DFT results

According to rev-vdW-DF2, adsorbed CH2CH2OH on Ru(0001) (cyclopentadienyl precoverage 1.9 nm⁻²) (slab cell with a surface area of 1.59 nm²) has a r(O–H) within the adsorbate of 0.98 angstrom.